crystal  space group  case  theory  remark  result
near-interfacial V_O in an amorphous Al₂O₃/InGaZn₄O₇ bilayer, both layers amorphous  -  1.0 Å into the amorphous InGaZn4O7 from interface 1, at a site bonded to 1 Al + 2 Ga + 1 Zn  HSE06  one site in one model; one charge is only metastable; the glass itself may hold the carrier; not converged with the cell's size; a lower structure may be missing; this method missed its lab check; includes rebonding  ΔQ (+2/0) 25.5 amu^½ Å
H interstitial in amorphous In-Ga-Zn-O (In:Ga:Zn = 3:1:1)  -  30 sampled sites that can trap electrons, Fermi level at the conduction band minimum  HSE06 (relaxed in HSE06)  a learned potential made the glass  percentage of sites with q = +1 as the lowest-energy charge state 100 %
Pt₅AgSi  P4/mmm  -  PBEsol  not checked against measurements  areal ballistic conductance for transport normal to the (001) plane 0.888 ×10¹⁵ S/m²; areal ballistic conductance for transport normal to the (100) plane 0.927 ×10¹⁵ S/m²; areal ballistic conductance for transport normal to the (110) plane 0.906 ×10¹⁵ S/m²; areal ballistic conductance for transport normal to the (101) plane 0.950 ×10¹⁵ S/m²; areal ballistic conductance for transport normal to the (111) plane 0.901 ×10¹⁵ S/m²; ballistic conductance per area, mean over all planes 0.925 ×10¹⁵ S/m²
WC  P6̄m2  unsupported 2.98-nm-thick nanosheet with (0001) faces, made, 21 atomic layers, both faces W-terminated  PBEsol + non-self-consistent spin-orbit coupling on rescaled r²SCAN geometries  -  DOS at E_F 0.181 states/(eV atom)
the reaction cyclo[C(CHCH3)CHCH(O)CHCH]* + O* → cyclo[C(CCH3)CHCH(O)CHCH]* + OH* on Ru(10-11)  -  -  rev-vdW-DF2  not checked against measurements  reaction energy E_rxn, non-interacting separate adsorbates 0.36 eV
gas-phase reaction SiMe3(NMe2) → SiMe3 + NMe2  -  -  a collision-limit estimate on r²SCAN-D4//PBE0-D3(BJ)  not checked against measurements  upper-limit estimate of log10(k_∞ / s⁻¹) at T = 200 °C -20.2; upper-limit estimate of log10(k_∞ / s⁻¹) at T = 300 °C -13.3; upper-limit estimate of log10(k_∞ / s⁻¹) at T = 400 °C -8.5
pre-reaction complex of the gas-phase ligand exchange MoI₄ + AlH(CH₃)₂ → MoHI₃ + Al(CH₃)₂I  -  triplet  ωB97X-D3(BJ)  -  Al-I internuclear distance for the bond formed in going from reactants to products 2.89 Å; Mayer bond order of the Al–I bond formed in the reaction 0.27
reaction ScCp2* → Sc(cyclo[CCHCHCHCH])(Cp)* + H* on Al/Sc-terminated Al3Sc(111)  -  -  RPBE//rev-vdW-DF2  this method puts whole depositions too far uphill  reaction energy E_rxn, non-interacting separate adsorbates -0.29 eV
clean Mo(110) vs. a-Si₃N₄ bearing 4.3 NH₂/nm² and 4.3 NH/nm²  -  initial uptake of MoCl5 after the inhibitor butyl(dimethylamino)dimethylsilane (100 Pa; a full layer wherever it stays), precursor at 10 Pa  transition-state theory on rev-vdW-DF2//r²SCAN+rVV10 (no better than guessing on published processes)  this method missed its lab check on sticking probabilities; first steps on ideal surfaces, not a film's selectivity; one patch of a glass that a learned potential made; the slab has a lower form; this approach missed its lab check on selectivity; uptake on Mo(110) is rough; uptake on Si3N4 may be too high  log10 of the ratio of the uptake rate on Mo(110) to that on Si₃N₄ at 250 °C 0.0; log10 of the ratio of the uptake rate on Mo(110) to that on Si₃N₄ at 400 °C 0.5
InSb  F4̄3m  in tension along [111], other stresses relaxed  PBEsol  -  true tensile stress σ at ε = 1% 0.67 GPa; true tensile stress σ at ε = 2.5% 1.69 GPa; true tensile stress σ at ε = 5% 3.31 GPa; true tensile stress σ at ε = 7.5% 4.79 GPa; true tensile stress σ at ε = 10% 6.03 GPa; true tensile stress σ at ε = 12.5% 7.06 GPa
near-interfacial V_O defect with one N atom added, a-HfO₂ on a-In₂O₃  -  5.4 Å into the amorphous HfO2 from interface 1  r²SCAN  one site in one model; a nearby site is lower; a lower state of another sort isn't counted; a lower structure may be missing; the defect moves or rebonds away from this site; an unsure charge correction; not checked against measurements  reaction energy for defect passivation using N₂ molecules as source or sink of atoms, Fermi level at the middle of the amorphous In₂O₃ band gap (exothermic negative) 1.59 eV; ΔE_pass for NH₃ → passivated defect + 3/2 H₂, E_F at midgap of a-In₂O₃ (negative = exothermic) 2.58 eV
charge-compensated Mo-doped polar orthorhombic ZrO₂ (Pca2_1) with Mo on 6.25% and vacancies on 3.12% of the cation sites  -  stress-free, one quasi-random Zr29Mo2O64 cell, single domain, axis 1 the long one and 3 along the polarization as counted from fluorite  r²SCAN  not checked against measurements  piezoelectric coefficient e33 -1.92 C/m²; piezoelectric coefficient e31 -3.21 C/m²; piezoelectric coefficient e32 -2.62 C/m²; piezoelectric coefficient e15 -0.46 C/m²; piezoelectric coefficient e24 0.51 C/m²
the transition state of the gas-phase silylation PtCl2(CO)2 + Si2H6 → Pt(SiH3)Cl(CO)2 + SiH3Cl  -  singlet path, step 2 of 2  ωB97X-D3(BJ)  -  imag. freq. (abs. value) 218 cm⁻¹; length of the additional Pt-Si bond between the two reactants 2.58 Å; Pt–Si Mayer BO (additional inter-reactant bond) 0.47; net Hirshfeld charge on the first reactant moiety 0.05 e
amorphous SiO2 with 4.1 OH per nm²  -  band of the torsion of OH bonded to Si (one mode per cell) at the reacting site before the step O-H* + SiMe3(NMe2) → O-SiMe2(NMe2)* + CH4, 1.5 nm² cell  rev-vdW-DF2  such values missed their lab check in r2SCAN+rVV10; one small patch, and a learned potential made the glass; less sure, as it couples to atoms that were held  harmonic vibrational frequency 508 cm⁻¹
a-Al₂O₃ (7.2 F/nm²)  -  C atom (bonded to 3 H and C) of intact adsorbed acetic acid, coverage 0.90 per nm²  r²SCAN ΔSCF on r²SCAN+rVV10 geometries  its lab check passed, but had no case like this; one small patch, and a learned potential made the glass; the surface is metastable, as it has a lower form  C 1s core ionization energy (relative to the vacuum level of the surface with no adsorbate, calibrated using one experimental peak) 292.68 eV
rocksalt MgO  -  (001) film at +1% biaxial strain, space group I4/mmm, pseudocubic axes a ≤ b  LDA  the same calculation in PBEsol on the r2SCAN+rVV10 structure missed its lab check  ε_∞ along a 3.13; optical dielectric constant along the b axis 3.13; clamped-ion dielectric constant in the c direction 3.10
wurtzite AlN containing 33.3 at.% lutetium relative to total cations  -  (0001) film at -1% biaxial strain, one quasi-random Al32Lu16N48 cell, single domain  r²SCAN  not checked against measurements  stiffness tensor element c11 291 GPa; stiffness tensor element c12 142 GPa; stiffness tensor element c13 128 GPa; stiffness tensor element c33 249 GPa; stiffness tensor element c44 82 GPa
am-In₂O₃  -  In atom (bonded to 5 O at 2.06 to 2.22 Å), defect-free, quenched sample 2  HSE06 on r²SCAN geometries  such values missed their lab check, which had only other elements; a learned potential made the glass  C_Q(¹¹⁵In) 242 MHz
substitution of C₂H₃O₂⁻ for H₂O in aqueous [Ru(H₂O)₆]³⁺ to form [Ru(C₂H₃O₂)(H₂O)₅]²⁺  -  ligand, in any protonation state: acetate  ωB97M-V/SMD//B3LYP-D4 with no outer waters  this method missed its lab check; the method's mean absolute error on like measurements is 8.1 log units  common logarithm of the equilibrium binding constant at 25 °C 16.5; standard Gibbs free energy change for the reaction at 25 °C -94.1 kJ/mol
am-InGaZnO₄  -  In atom (neighbours O at 2.07, 2.16, 2.18, 2.20 and 2.52 Å; H at 1.86 Å; nearest metal Ga at 3.01 Å; 1.86 Å from the defect) at an O vacancy holding one H (charge -1; as H on metal; the missing O was bonded to 3 In; nearest metals In at 1.9 Å, In at 2.0 Å, In at 2.2 Å, Zn at 3.0 Å and In at 3.1 Å)  r²SCAN  not checked against measurements; a learned potential made the glass; it may ionize in a larger cell; metals trap two of the electrons, and in HSE06 such forms are almost never as stable as charge +1; without the cell's charged background, about 0.2 eV higher per unit of positive charge; with the core hole its sign may differ  initial-state ΔBE(In 1s) vs. the In mean in the defect-free film 0.09 eV; ΔE_B(In 1s, initial state) with respect to the same site in the defect-free cell 0.62 eV
Cu on the Al site at the Σ3 (111)[11̄0] symmetric tilt grain boundary of CsCl-type RuAl  -  3.24 solute atoms per nm²  r²SCAN + Landauer transport  this method missed its lab check on pure metals' clean boundaries; may not be converged  solute contribution to the specific grain boundary resistance -0.22 fΩ m²; specific resistance 1.28 fΩ m²; electron reflection coefficient R (mean) 64.0 %; conductance per area from the Landauer formula 0.4999 ×10¹⁵ S/m²
clean Ge(001)-2×1  -  reaction SiH3CH3(g) → SiH2CH3* + H* (dissociative adsorption; SiH2CH3 goes to the Sn atom and H to the Ge atom) at neighbouring atoms of two dimers in one row (bare Ge and bare Sn), 2.56 nm² cell  rev-vdW-DF2//r²SCAN+rVV10  r2SCAN+rVV10 missed its lab check on barriers  activation barrier relative to the adsorbed state 0.78 eV; apparent barrier referenced to separated reactants 0.41 eV; backward reaction barrier 1.13 eV; overall reaction barrier, maximum energy rise from any state to a subsequent state 0.78 eV
aqueous reaction H2O + Sc(OH)2(OSc(OH)2(H2O))(H2O) → Sc(OH)3(H2O) + Sc(OH)3(H2O)  -  undissociated molecules at 1 mol/L in pure water, no explicit solvent  DLPNO-CCSD(T)/CBS//B3LYP-D4 plus ωB97M-V/SMD solvation  checked against only a few measurements  change in Gibbs energy on reaction at 25 °C 38.1 kJ/mol
amorphous Ta2O5 with 4.7 OH per nm²  -  reaction C4H12NOSi* + H* → C4H13NOSi at a full inhibitor layer of bis(dimethylamino)dimethylsilane (bound by SiMe2(NMe2)2 + H* → SiC4H12N* + C2H7N; 3.1 per nm²), 1.27 nm² cell  transition-state theory on ωB97M-V//r²SCAN+rVV10  r2SCAN+rVV10 missed its lab check on layers' densities and losses; one patch of a glass that a learned potential made; the loss may only thin the layer; the slab has a lower form  lg(r_net / s⁻¹) per site, competing pathways excluded, T = 150 °C -6.2; lg(r_net / s⁻¹) per site, competing pathways excluded, T = 250 °C -1.1; lg(r_net / s⁻¹) per site, competing pathways excluded, T = 350 °C 2.4; lg(r_net / s⁻¹) per site, competing pathways excluded, T = 450 °C 4.8